A Ti atom (in ClTi; bonded to Cl, and to 4 W of the surface) of the adsorbed product of the step TiCl2* → TiCl* + Cl* (earlier: TiCl4 dissociates at its bond to Cl, then the fragment gives Cl to the face) on adsorbate-free W(110) (adsorption density 0.88 nm⁻²) was studied in PBEsol ΔSCF on r2SCAN+rVV10 geometries (remark: its lab check passed, but had no case like this; its calibration, in a metal, may not carry over; the product may have lower forms; less sure for a transition metal in a compound), where its E_B(Ti 2p3/2) (E_F = 0, calibrated to one experimental line) equals 453.87 eV.

N2H4* → 2 NH2* on acac-precovered Ir(211) (1.6 acac/nm²) (1.82 nm² cell, acac: acetylacetonate) was studied in harmonic transition-state theory on r2SCAN+rVV10//rev-vdW-DF2 (remark: the same calculation in rev-vdW-DF2 missed its lab check on clean surfaces' barriers; the layer rearranges into a higher form than its reference, and a lower one may exist; the layer has a lower arrangement that the search missed; the search may have missed a lower arrangement of the layer), where its 200 °C forward rate constant, log10(k/s⁻¹) equals 9.7, its 300 °C forward rate constant, log10(k/s⁻¹) equals 10.3 and its 400 °C forward rate constant, log10(k/s⁻¹) equals 10.8.

a C vacancy near the interface of SiO2 on the (1-100) face of 4H-SiC (in 4H-SiC, d = 3.7 Å from interface 1, site CN = 4 (Si)) was studied in HSE (remark: one site in one model; this method missed its lab check), where its +2/+1 CTL referenced to the 4H-SiC VBM equals 1.32 eV, its E_C − E(+2/+1) for 4H-SiC equals 1.81 eV, its E_t − E_v (+2/+1), a-SiO2 equals 3.48 eV, its E_CBM(a-SiO2) − ε(+2/+1) equals 3.99 eV, its +1/0 CTL referenced to the 4H-SiC VBM equals 1.61 eV and its E_C − E(+1/0) for 4H-SiC equals 1.53 eV.

Within HSE06 on r2SCAN geometries, a Zn atom (bonded to 4 O; 2.67 Å from the defect) at an O vacancy holding one H (charge +1; as H on metal; the missing O was bonded to 3 In and 1 Zn; nearest metals In at 2.1 Å, In at 2.2 Å, In at 2.5 Å, Zn at 2.7 Å and In at 3.6 Å) in amorphous In-Zn mixed oxide with a molar In-to-Zn ratio of 2:1 (remark: such values missed their lab check; a learned potential made the glass; includes a lasting rearrangement of the glass) is found to have a ⁶⁷Zn NMR quadrupolar coupling parameter C_Q of 35.1 MHz.

An O atom (bonded to 3 In at 2.10 to 2.13 Å) in amorphous In-Zn mixed oxide with a molar In-to-Zn ratio of 1:2 (defect-free, melt-quenched sample 3) was studied in LAK on r2SCAN geometries (remark: such values missed their lab check; a learned potential made the glass), where its oxygen-17 quadrupolar coupling C_Q equals -5.35 MHz.

Within PBE0-D3(BJ)//ωB97X-D3(BJ), the product complex of the gas-phase ligand exchange Hf(N(CH3)2)4 + SiH2Cl2 → Hf(N(CH3)2)3Cl + SiH2ClN(CH3)2 (spin-zero state) (remark: not checked against measurements) is found to have a relative enthalpy ΔH at 298 K (isolated reactants taken as zero) of -135.8 kJ/mol.

A Sb atom occupying a Ni lattice site (Sb_Ni) in NiSi2 [Fm-3m] (element-rich limits at μ_i = μ_i(pure element) or where a vacancy formation energy reaches zero, other compounds neglected) was studied in optB86b-vdW on r2SCAN geometries (remark: not checked against measurements), where its solution energy of Sb under Ni-rich conditions, relative to bulk Sb equals 5.28 eV and its solution energy of Sb under Si-rich conditions, relative to bulk Sb equals 4.29 eV.

Within LAK on r2SCAN geometries, an O atom (bonded to 1 In, 2 Ga and 1 Zn; 2.78 Å from the defect) at interstitial H (charge -1; as H on metal; nearest metals Ga at 1.7 Å, Ga at 1.9 Å, Ga at 2.8 Å, Ga at 2.9 Å and In at 3.3 Å) in a-InGaZnO (In:Ga:Zn = 3:2:1) (remark: such values missed their lab check; a learned potential made the glass; usually not the lowest form at this charge) is found to have an oxygen-17 quadrupolar coupling C_Q of 2.63 MHz.